First-principles data

MoF6 on Mo(321) with 5.4 preadsorbed CH3 per nm², cell cross-section 1.11 nm^2; RPBE//rev-vdW-DF2 (remark: the same calculation in rev-vdW-DF2 missed its lab check on clean surfaces; it may split as it lands); adsorption energy (negative if bound) -1.65 eV
AlCl3 adsorbed on Al-terminated Al3Ta(110) precovered with 8.6 Cl per nm², 1.4 nm² cell; rev-vdW-DF2 (remark: this method missed its lab check on clean surfaces; the surface itself rearranges; the layer rearranges into a higher form than its reference, and a lower one may exist; an adsorbed state may be short-lived; the layer has a lower arrangement that the search missed; may include a further rebuilding of the surface); adsorption energy (negative if bound) 0.01 eV; change in adsorption energy from the clean surface (positive if weaker) 2.32 eV
Ta(110) with adsorbed Mo(CO)6 and no other surface species or termination layer, undissociated, 0.81 molecules/nm²; vdW-DF2 (remark: the same calculation in r2SCAN+rVV10 missed its lab check); adsorption energy (negative if bound) -5.17 eV
B2H6 on clean GaAs(110), undissociated, 0.74 molecules/nm²; r²SCAN+rVV10 (remark: this method missed its lab check); adsorption energy (negative if bound) -0.34 eV
CH3NH2 adsorbed on Al/Ru-terminated RuAl(110); r²SCAN+rVV10//rev-vdW-DF2 (remark: the same calculation in rev-vdW-DF2 missed its lab check; the slab's lower magnetic state isn't used); adsorption energy (negative if bound) -1.36 eV; formation energy (against CH4(g), NH3(g) and H2(g)) -0.21 eV
CH3 on Ru(0001) with 2.0 preadsorbed CH2CHCHCH2 per nm², cell cross-section 1.02 nm^2; RPBE//rev-vdW-DF2 (remark: the same calculation in rev-vdW-DF2 missed its lab check on clean surfaces); adsorption energy (negative if bound) -1.47 eV; change in adsorption energy from the clean surface (positive if weaker) 0.31 eV
CH3CHCH2 adsorbed on Si-terminated PtSi(011) (axes b < a < c) precovered with 12.7 Pt per nm², cell cross-section 1.58 nm^2; r²SCAN+rVV10//rev-vdW-DF2 (remark: the same calculation in rev-vdW-DF2 missed its lab check on clean surfaces; the surface itself rearranges; the layer rearranges into a lower form than its reference; the layer has a lower arrangement that the search missed; the layer is metastable); adsorption energy (negative if bound) -1.58 eV
atomic N adsorbed on β-Si3N4(0001) with 6.0 Cl and 6.0 NH per nm², coverage 0.67 per nm²; rev-vdW-DF2//r²SCAN+rVV10 (remark: not checked against measurements; at best metastable, as a reacted form is lower in r2SCAN+rVV10; a bond of the surface opens); adsorption energy (negative if bound) -1.44 eV; adsorption energy (against half a free N2 molecule) 3.71 eV